| Crystal | Symmetry | Case | Theory | Lattice thermal conductivity along the a axis [W m⁻¹ K⁻¹] | κ_lat (b axis) [W m⁻¹ K⁻¹] | κ_lat (c axis) [W m⁻¹ K⁻¹] |
|---|---|---|---|---|---|---|
| LiBeP | P4/nmm | at 600 K | r²SCAN | 4.8 | 4.8 | 2.4 |